HSE06+D3 predicts that W2TlSbSe6 (space group Pc, no. 7) has a calculated least direct gap of 1.24 eV, a calculated band gap with spin-orbit coupling of 0.94 eV, a density of 8.47 g/cm³ and an energy above competing phases of 68 meV/atom.

r2SCAN+rVV10 predicts that CH3NH3TlGe2Cl6 (space group P1, no. 1) has a density of 3.10 g/cm³, an energy above competing phases of 33 meV/atom and a cohesive energy of 3.39 eV/atom.